* trigonal cesium hexafluorohafnate (Cs₂HfF₆) (No. 164): AM05 calculated band gap Eg 7.50 eV
* tetragonal La₄AgAl (No. 123): optB88-vdW calculated band gap Eg 0.00 eV